First-principles data

scandium niobate (ScNbO4) (Cmmm, #65) | PBE | maximum first-shell O–neighbour separation r_max 2.170 Å
Cu2TlSe2O10 (C2/m, #12), -1.5% (001) biaxial strain | PBEsol | maximum first-shell O–neighbour separation r_max 1.882 Å
Pb3TiZr2O9 (Cmmm, #65) | r²SCAN | maximum first-shell O–neighbour separation r_max 2.188 Å
Al4HfTiO10 (Amm2, #38), +2.4% (001) biaxial strain | r²SCAN | maximum first-shell O–neighbour separation r_max 2.271 Å